Within DFT (r2SCAN), La4In5Ge2 (P2/m) is found to have a closest Ge–Ge contact distance of 2.51 Å, a NN In–Ge separation of 2.78 Å, a closest In–In contact distance of 3.00 Å and a NN La–Ge separation of 3.23 Å.

Ir4Ge3Si (Pm) was studied in DFT (r2SCAN), where its NN Ir–Si separation equals 2.41 Å and its NN Ir–Ge separation equals 2.45 Å.

HoCuIn (P-62m) was studied in DFT (r2SCAN), where its NN Cu–In separation equals 2.71 Å and its NN Ho–Cu separation equals 2.96 Å.

NaNp2O8Sc (#65) was studied in DFT (r2SCAN), where its NN Np–O separation equals 1.93 Å, its NN Sc–O separation equals 2.12 Å and its NN Na–O separation equals 2.24 Å.

NpRhS3Tl (#11) was studied in r2SCAN+rVV10, where its NN Rh–S separation equals 2.32 Å, its NN Np–S separation equals 2.68 Å and its NN Tl–S separation equals 3.16 Å.

Within DFT (r2SCAN), Y2AlSn2 (P4/mbm) is found to have a closest Sn–Sn contact distance of 2.86 Å, a NN Al–Sn separation of 2.88 Å and a NN Y–Sn separation of 3.03 Å.

Within r2SCAN+U, Fr2UBr6 (Fm-3m) is found to have a NN U–Br separation of 2.79 Å and a NN Fr–Br separation of 4.01 Å.

CuHgO4Pb (#74) was studied in r2SCAN+U, where its NN Cu–O separation equals 1.99 Å, its NN Pb–O separation equals 2.17 Å and its NN Hg–O separation equals 2.23 Å.

AuMg6Sn2 (#71) was studied in DFT (r2SCAN), where its NN Mg–Au separation equals 2.74 Å and its NN Mg–Sn separation equals 2.92 Å.

Within r2SCAN+rVV10, C10H17NO3S (#2) is found to have a NN H–N separation of 1.03 Å, a NN C–H separation of 1.08 Å, a closest C–C contact distance of 1.39 Å and a NN O–S separation of 1.46 Å.

Within DFT (r2SCAN), CuInS4Sc2 (#63) is found to have a NN Cu–S separation of 2.27 Å, a NN Sc–S separation of 2.57 Å and a NN In–S separation of 2.96 Å.

Within r2SCAN+rVV10, MoNb2Se4Te2 (#160) is found to have a NN Nb–Se separation of 2.61 Å and a NN Mo–Te separation of 2.71 Å.

DyAcPdTe3 (P21/m) was studied in r2SCAN+rVV10, where its NN Pd–Te separation equals 2.72 Å, its NN Dy–Te separation equals 2.93 Å and its NN Ac–Te separation equals 3.27 Å.

Within DFT (r2SCAN), Hf3TiZn12 (#123) is found to have a NN Ti–Zn separation of 2.74 Å, a closest Zn–Zn contact distance of 2.74 Å and a NN Hf–Zn separation of 2.82 Å.

CuI5Li4 (#160) was studied in r2SCAN+rVV10, where its NN Cu–I separation equals 2.62 Å and its NN Li–I separation equals 2.72 Å.

GaSe2Te (#1) was studied in r2SCAN+rVV10, where its NN Ga–Se separation equals 2.39 Å, its NN Ga–Te separation equals 2.60 Å and its NN Te–Se separation equals 2.71 Å.

Within DFT (r2SCAN), K3NaZn2F8 (P-3m1) is found to have a NN Zn–F separation of 1.84 Å, a NN Na–F separation of 2.21 Å and a NN K–F separation of 2.46 Å.

Within r2SCAN+U, CrF6W (#148) is found to have a NN Cr–F separation of 1.91 Å and a NN W–F separation of 2.07 Å.

Within r2SCAN+U+rVV10, FeH6NO6P2 (#186) is found to have a NN N–H separation of 1.02 Å, a NN H–P separation of 1.39 Å, a NN P–O separation of 1.52 Å and a NN Fe–O separation of 2.00 Å.

AgCsKP (#11) was studied in r2SCAN+rVV10, where its NN Ag–P separation equals 2.44 Å, its NN K–P separation equals 3.38 Å and its NN Cs–K separation equals 3.53 Å.

Ca2CuO8Rh3 (#8) was studied in DFT (r2SCAN), where its NN Cu–O separation equals 1.89 Å, its NN Rh–O separation equals 2.00 Å and its NN Ca–O separation equals 2.20 Å.

Sc3Ni8In (R3m) was studied in DFT (r2SCAN), where its closest Ni–Ni contact distance equals 2.40 Å, its NN Sc–Ni separation equals 2.79 Å and its NN Ni–In separation equals 2.83 Å.

Within r2SCAN+rVV10, CsK2SrCl5 (Immm) is found to have a NN Sr–Cl separation of 2.72 Å, a NN K–Cl separation of 3.03 Å and a NN Cs–Cl separation of 3.82 Å.

As2Ba2NRu2 (#12) was studied in DFT (r2SCAN), where its NN Ru–N separation equals 1.88 Å, its NN Ru–As separation equals 2.43 Å and its NN Ba–N separation equals 2.94 Å.